Compound	Space group	Method	Result
silver jarosite (AgFe3S2O14H6)	-	r2SCAN+U	elastic constant (C11) 145 GPa; elastic constant (C12) 45.9 GPa; elastic constant (C13) 37.5 GPa; elastic constant (C33) 79.0 GPa; elastic constant (C44) 35.3 GPa; elastic constant (C14) 1.4 GPa
C16H16CuN2S4	#14	r2SCAN+rVV10	quadrupole coupling size (Cu) 8.59 MHz; highest NQR line (Cu) 4.30 MHz